Calculated properties

Crystal & Symmetry & System & Functional & Remark & Result \\
\hline
(11$\bar{2}$0)-oriented CsICl$_6$ surface & No. 166 & 20.0 Å slab & mBEEF & doubtful: it includes the strain energy of another functional's geometry & γ$_{surf}$ 0.06 J/m2 \\
Ru$_2$BaO$_8$ & No. 2 & N$_\text{O}$ defect (site 3 of 3), 1 in every 24 substituted & GAM & doubtful: it includes the strain energy of another functional's geometry & substitution energy 2.30 eV \\
CoNiCu2 & P3m1 & neutral Ni vacancy, 36-atom cell & GGA-PBEsol & doubtful & total magnetization of the cell 19.65 μ_B \\
(100)-oriented Sn$_4$PSe$_3$ surface & No. 139 & 8.7 Å slab & HSE & - & work function 4.24 eV \\
(10$\bar{1}$0)-oriented RuV$_3$Zr$_2$ surface & No. 194 & 9.0 Å slab & SG4 & doubtful: it includes the strain energy of another functional's geometry & γ$_{surf}$ 2.56 J/m2 \\
VGa3 & I4/mmm & (100) surface, 9.2 Å film & GGA-PBEsol & - & γ$_{surf}$ 1.63 J/m2 \\
TiRh6Al5 & Cmmm & neutral Rh vacancy (next to 7 Al and 1 Ti), 36-atom cell & rev-vdW-DF2 & - & average DOS within approximately ±0.4 eV of the Fermi level 0.388 states/eV per atom \\
(11$\bar{2}$0)-oriented InSc$_4$GeC$_2$ surface & No. 187 & 8.2 Å slab & GGA-PBEsol & doubtful & average DOS within approximately ±0.2 eV of the Fermi level 0.446 states/eV per atom \\
Ba3InSb2O9 & P-3m1 & Cs substituting for Ba (site 1 of 2), 16.7% Cs & MS-PBEl & - & average DOS within approximately ±0.4 eV of the Fermi level 0.035 states/eV per atom \\
ScBr3 & - & sheet & r2SCAN+rVV10 & - & VBM depth below vacuum 7.66 eV \\
(100)-oriented orthorhombic inverse perovskite Sr$_3$SiO surface & - & 3.5 Å slab & r²SCAN & - & γ$_{surf}$ 0.72 J/m2 \\
In$_2$ScS$_4$ & No. 74 & neutral Sc$_\text{In}$ defect (4-fold site), supercell of 28 atoms & HSE03 & - & average DOS within approximately ±0.4 eV of the Fermi level 0.340 states/eV per atom \\
Ca2MgS3 & Immm & - & HSE06+BSE & - & E$_b$^exc of the direct-exciton ground state 0.385 eV; lowest optically allowed excitonic transition energy 3.886 eV; reflectivity at 589 nm 16.89 %; refractive index n (λ = 589 nm) 2.396 \\
(101)-oriented ZnIr$_3$Fe$_2$ surface & No. 123 & 7.8 Å slab & HSE & - & average DOS within approximately ±0.2 eV of the Fermi level 0.507 states/eV per atom; spin polarization near the Fermi level -14.84 %; highest spin moment of any atom 3.447 μ_B \\
NaH$_4$O$_2$I & No. 2 & Te$_\text{I}$ defect, 1 in every 6 substituted & r²SCAN & - & total magnetization of the cell 1 μ_B; highest spin moment of any atom 0.423 μ_B \\
(100)-oriented ordered Mg$_{0.5}$Hg$_{0.5}$Te surface & No. 31 & 11.5 Å slab & HSE & - & electron affinity 3.77 eV \\
GdRu2B2 & Fddd & (010) surface, 8.9 Å film & GGA-PBEsol & - & γ$_{surf}$ 2.23 J/m2 \\
(100)-oriented RuYSi surface & No. 129 & 10.4 Å slab & r²SCAN & - & work function 3.66 eV \\
Heusler TiCo2Al & Fm-3m & Cu substituting for Co, 1 in 16 & r2SCAN+rVV10 & - & substitution energy 0.69 eV \\
Mo$_5$Ta$_4$ & No. 139 & - & EAM (force field) & - & C$_{44}$ 102.8 GPa; ν$_{VRH}$ 0.322; longitudinal wave velocity of the polycrystalline aggregate 5.157 km/s; polycrystalline shear wave velocity 2.640 km/s; Debye temperature from elastic constants 345.7 K \\
GeO$_2$ (germanium dioxide) & No. 9 & (010)-oriented surface, 4.5 Å slab & HSE & - & VBM depth below vacuum 9.56 eV \\
rhombohedral FrICl2 & R-3m & - & PET-MAD-S 1.6+D3(BJ) (machine-learned potential) & - & C$_{44}$ 8.70 GPa; ν$_{VRH}$ 0.296; longitudinal wave velocity of the polycrystalline aggregate 2.697 km/s; polycrystalline shear wave velocity 1.451 km/s; Debye temperature from elastic constants 148.3 K \\
(110)-oriented CoRuSc$_2$ surface & No. 225 & 4.4 Å slab & GGA-PBEsol & - & γ$_{surf}$ 1.92 J/m2 \\
KRhTe2 & P-3m1 & Co substituting for Rh, 1 in 9 & MACE-MPA-0 (machine-learned potential) & - & substitution energy 0.96 eV \\